At the DFT-r2SCAN level, the (001) surface of Ac2Te3S2 [C2] shows a surface energy σ of 0.1 J m-2.

At the DFT-r2SCAN level, the (101) surface of Co6Ni8CuGa [I4/mmm] shows a surface energy σ of 2.4 J m-2.

According to r2SCAN+rVV10, a Cs<sub>2</sub>OTe<sub>2</sub>(001) slab [Cc] has a surface energy σ of 0.2 J m-2.

According to DFT-r2SCAN, a CaGa<sub>3</sub>N<sub>3</sub>(11-20) slab [R3m] has a surface energy σ of 1.5 J m-2.

According to DFT-r2SCAN, the (001) surface of Os2Ga5Al [Cmm2] (remark: may be polar) has a surface energy σ of 1.6 J m-2.

According to DFT-r2SCAN, a CuBe<sub>2</sub>(100) slab [Fd-3m] has a surface energy σ of 2.7 J m-2.

At the DFT-r2SCAN level, a CaFe<sub>2</sub>Co<sub>2</sub>(105) slab [I4/mmm] (remark: perhaps lowered by a distortion) shows a surface energy σ of 1.4 J m-2.

According to DFT-r2SCAN, the (110) surface of Li2MgZnTi12N16 [P4/mmm] has a surface energy σ of 1.4 J m-2.

At the r2SCAN+D4 level, a BiScTe<sub>3</sub>(100) slab [C2/c] shows a surface energy σ of 0.3 J m-2.

According to r2SCAN+rVV10, a FeTlAlH<sub>6</sub>(110) slab [C2/m] (different surface termination, without spin polarization) (remark: perhaps lowered by a distortion) has a surface energy σ of 0.4 J m-2.

According to r2SCAN+rVV10, an InAl<sub>4</sub>Bi<sub>2</sub>Sb<sub>3</sub>(101) slab [C2] has a surface energy σ of 0.6 J m-2.

According to DFT-r2SCAN, a La<sub>2</sub>Bi<sub>4</sub>O<sub>9</sub>(100) slab [C2] (remark: may be polar) has a surface energy σ of 0.6 J m-2.

At the DFT-r2SCAN level, the (10-1) surface of MgAl2Ta2O9 [Cc] shows a surface energy σ of 1.4 J m-2.

At the DFT-PBEsol level, the (100) surface of VNiBe2 [Fm-3m] shows a surface energy σ of 2.6 J m-2.

At the DFT-r2SCAN level, the (10-12) surface of MoRuP2 [P63/mmc] shows a surface energy σ of 1.7 J m-2.

According to DFT-r2SCAN, a lanthanum dioxide carbonate(110) slab [Cmcm] has a surface energy σ of 0.6 J m-2.

According to r2SCAN+rVV10, the (310) surface of RbIn5Te8 [I-4m2] has a surface energy σ of 0.5 J m-2.

According to r2SCAN+rVV10, a Pt<sub>4</sub>Zn<sub>3</sub>Ga(100) slab [Pmmm] has a surface energy σ of 1.7 J m-2.

At the r2SCAN+rVV10 level, a Sc<sub>2</sub>GaAl(310) slab [Fm-3m] shows a surface energy σ of 1.6 J m-2.

At the DFT-r2SCAN level, a Be<sub>2</sub>Si<sub>5</sub>N<sub>8</sub>(100) slab [P2<sub>1</sub>/m] shows a surface energy σ of 1.3 J m-2.

At the DFT-r2SCAN level, a V<sub>2</sub>Ir<sub>2</sub>Ge<sub>9</sub>(071) slab [Imm2] (remark: may be polar) shows a surface energy σ of 1.4 J m-2.

According to DFT-r2SCAN, a Mo<sub>2</sub>CH(10-17) slab [R-3m] has a surface energy σ of 2.4 J m-2.

At the r2SCAN+rVV10 level, an Y<sub>5</sub>GeTe<sub>4</sub>(310) slab [I4/m] shows a surface energy σ of 0.7 J m-2.

At the r2SCAN+rVV10 level, a Cs<sub>2</sub>BrCl<sub>5</sub>(001) slab [P2<sub>1</sub>/m] shows a surface energy σ of 0.2 J m-2.

According to DFT-r2SCAN, a PbSn<sub>2</sub>O<sub>6</sub>(111) slab [P4<sub>2</sub>/mnm] (remark: may be polar) has a surface energy σ of 1.4 J m-2.

According to r2SCAN+rVV10, a KVCl<sub>6</sub>(3-2-12) slab [R-3] has a surface energy σ of 0.2 J m-2.

According to r2SCAN+rVV10, an YGe<sub>2</sub>Si(131) slab [Cmcm] has a surface energy σ of 1.1 J m-2.

According to DFT-r2SCAN, a NaAlSi<sub>6</sub>O(CN<sub>2</sub>)<sub>4</sub>N<sub>6</sub>(100) slab [P1] has a surface energy σ of 1.2 J m-2.

At the r2SCAN+U level, a columbite-type nickel(II) metavanadate(310) slab shows a surface energy σ of 0.8 J m-2.

At the DFT-r2SCAN level, a NaScTi<sub>15</sub>O<sub>32</sub>(001) slab [Pmm2] shows a surface energy σ of 0.2 J m-2.

At the DFT-r2SCAN level, a BaLa<sub>2</sub>Hf(BO<sub>3</sub>)<sub>4</sub>(010) slab [P-1] shows a surface energy σ of 0.8 J m-2.

According to DFT-r2SCAN, the (10-10) surface of TiGe2 [P6222] has a surface energy σ of 1.4 J m-2.